compound & system & theory & remark & result \\
\hline
bare tungsten(110) & reaction C4H9* + H2 → C4H10 + H* at a full inhibitor layer of butanethiol (bound by BuSH → C4H9* + S* + ½ H2; 2.7 per nm²), in-plane cell area 1.48 nm², pressure of the gas 10 Pa & transition-state theory on rev-vdW-DF2//r2SCAN+rVV10 & r2SCAN+rVV10 missed its lab check on layers' densities and losses; a higher saddle may lie on the way & k$_{B}$ T² d ln k/dT for the reaction from the adsorbed state at 250 °C 0.15 eV; base-10 logarithm of the unimolecular rate constant from the adsorbed state in s⁻¹ at 250 °C 8.7; log k$_{b}$ (base 10, backward reaction, s⁻¹) at 250 °C 4.1; log10 of the reactive sticking probability at 250 °C -3.5 \\
β-Si$_{3}$N$_{4}$(0001) with a mixed termination of 6.0 NH$_{2}$ nm⁻² and 6.0 NH nm⁻² & etch step (*N)2(*NH)GeF + HF(g) → (*N)2GeF2···*NH2 (HF adding across the Ge-N back bond (to *NH); Ge in place of the reacting Si atom), 1.50 nm² supercell & r2SCAN+rVV10 & - & Ge-F distance at the transition state (a bond that the reaction forms) 2.42 Å; N-H distance at the transition state (a bond that the reaction forms) 1.06 Å; scissile F–H bond length in the transition structure 1.47 Å \\
diamond cubic Si & Ta$_{i}$, charge +2, spin 3/2, about Td symmetry, nucleus: Ta with 10 Si at 2.49 to 2.79 Å, part of the defect and with the most spin & DD-PBE0 on HSE06 geometries & transition-metal guests' couplings missed their lab check; sensitive to the k-mesh; much of the isotropic part may be the PAW potential's error; the PAW potential made test molecules' isotropic parts too large; the orbital term is left out, and may be large; the isotropic part lacks core polarization & Fermi contact term of the ¹⁸¹Ta hyperfine coupling -95.3 MHz \\
formation of the CH$_{3}$CFCH⁺ fragment ion via e⁻ + CH$_{3}$CF=CH$_{2}$ → CH$_{3}$CFCH⁺ + H + 2e⁻ in the gas phase & parent molecule: 2-fluoropropene & CCSD(T)//ωB97X-D3(BJ) & - & minimum energy thermochemically required for the reaction at 0 K 13.96 eV \\